SrRuO4 (space group I41/a), neutral Sr vacancy defect, Sr-rich regime
functional: r2SCAN
unrelaxed formation energy: 8.48 eV

SbO(AsO4) (space group P212121), neutral Sb vacancy defect, Sb-rich regime
functional: r2SCAN
unrelaxed formation energy: 14.52 eV
change of net moment: 1 μB

EuPdCd (space group Pnma), neutral Cd vacancy defect, Cd-rich regime
functional: r2SCAN
unrelaxed formation energy: 1.58 eV
change of net moment: -0.1 μB

MnAl12 (space group Im-3), neutral Mn vacancy, Mn-rich
functional: r2SCAN
unrelaxed formation energy: 2.62 eV
change of net moment: 1.7 μB

Y5Pd2In4 (space group Pbam), neutral In vacancy defect, In-rich environment, lattice site 4h, frac. coords 0.21 0.57 0.5
functional: r2SCAN
remark: ends as Pd on In's site beside a vacancy of Pd
unrelaxed formation energy: 2.30 eV
change of net moment: 0.0 μB

W6Co6C (space group Fd-3m), neutral Co vacancy defect, Wyckoff position 32e at (0.21, 0.21, 0.21), Co-rich limit
functional: r2SCAN
unrelaxed formation energy: 1.95 eV
change of net moment: -1.8 μB

HfGeTe (space group P4/nmm), neutral Te vacancy defect, Te-rich regime
functional: r2SCAN
unrelaxed formation energy: 3.54 eV

NaCuTe (space group P4/nmm), neutral Cu vacancy defect, Cu-rich regime
functional: r2SCAN
unrelaxed formation energy: -0.26 eV

Ta2O5 (space group Pbam), neutral O vacancy defect, lattice site 2a (0 0 0), μ_O at the O-rich limit
functional: r2SCAN
remark: Another defect let the crystal relax to a form that is 4 meV per atom lower, so the crystal is unstable at 0 K, and these numbers are for the undistorted form
unrelaxed formation energy: 6.96 eV
change of net moment: 0.0 μB

Sc5SeS5 (space group C2/m), neutral S vacancy defect, Wyckoff position 4i (0.17, 0, 0.33), S-rich limit
functional: r2SCAN
unrelaxed formation energy: 4.66 eV
change of net moment: 0.0 μB

BaRu6O12 (space group P4/n), neutral Ba vacancy defect, Wyckoff 2c, x = 0.25, y = 0.25, z = 0.71, barium-rich
functional: r2SCAN
unrelaxed formation energy: 7.12 eV
change of net moment: 0.0 μB

Sc5As4Te (space group Immm), neutral As vacancy defect, 4j site at (0.5, 0, 0.1), As-rich conditions
functional: r2SCAN
unrelaxed formation energy: 4.02 eV
change of net moment: 0.0 μB

B2 TiRu, neutral Ti vacancy defect, Ti-rich regime
functional: r2SCAN
unrelaxed formation energy: 4.39 eV
change of net moment: 0.0 μB

Na3VO3S (space group R3c), neutral Na vacancy defect, Na-rich regime
functional: r2SCAN
unrelaxed formation energy: 4.64 eV
change of net moment: 1 μB

wurtzite MgTe, neutral Te vacancy defect, Te-rich regime
functional: r2SCAN+rVV10
unrelaxed formation energy: 4.51 eV
change of net moment: 0.0 μB

MnFe6Ge6 (space group P6/mmm), neutral Ge vacancy defect, 2c position, (x, y, z) = (1/3, 2/3, 0), germanium-rich regime
functional: r2SCAN
remark: ends as Mn on Ge's site beside a vacancy of Mn
unrelaxed formation energy: 1.75 eV
change of net moment: -0.3 μB